Calculated properties

r2SCAN+rVV10 predicts that BiAs2ScSe2Te4 in #6 has an average of the 6 shortest interatomic distances from the Sc site of 2.933 Å.
DFT-PBEsol predicts that Na2YScTe4 in P2/m has an average of the 6 shortest interatomic distances from the Sc site of 2.943 Å.